[DFT-HSE06] RbKLiP in #11: density = 2.239 g/cm³, mean distance to the nearest neighbour = 2.893 Å, lattice constant a = 6.241 Å, lattice constant b = 5.955 Å, lattice constant c = 6.687 Å, β of the conventional cell = 104.1 °